DFT results

Q: What does HSE06 hybrid DFT give for As substituting for Bi in LaAu9Bi2 (C2/m) (1 in 6)?
A: The density of states within about 0.4 eV of the Fermi energy is 0.345 states/eV per atom.

Q: What does HSE06 hybrid DFT give for the (110) surface of Mn2As2O7 (C2/m) (15.7 Å film) (remark: not the ground state)?
A: The IP is 6.84 eV.

Q: What does HISS give for a (001)-oriented thallium nickelate surface (Pnma) (10.4 Å film)?
A: The IP is 7.21 eV.

Q: What does SevenNet-l3i5+D3(BJ) (machine-learned potential) give for RbNa2Au3BiSb (R3m)?
A: The shear sound speed (polycrystalline) is 1.156 km s⁻¹ and the Debye characteristic temperature from elastic data is 129.1 K.